{"compound": "(111) surface of iridium with 25% of its fcc hollows occupied by oxygen in a 2×2 superstructure", "system": "surface Ir atom (bonded to O and 9 Ir, and to N of the adsorbate; 1.1 Å below the adsorbate-free surface's top heavy atom) beside intact adsorbed aniline, adsorbed at an areal density of 0.98/nm²", "method": "r²SCAN ΔSCF on r²SCAN+rVV10 geometries", "remark": "its lab check passed, but had no case like this; a bond of the surface opens", "binding energy Eb of the iridium 4f7/2 level with respect to the Fermi energy after calibration to one experimental line [eV]": 60.93, "Ir 4f7/2 binding energy shift relative to the substrate peak [eV]": 0.13, "Ir 4f7/2 BE shift from the substrate line (initial-state part only) [eV]": 0.07, "screening component of the substrate-referenced iridium 4f7/2 binding-energy shift [eV]": 0.06}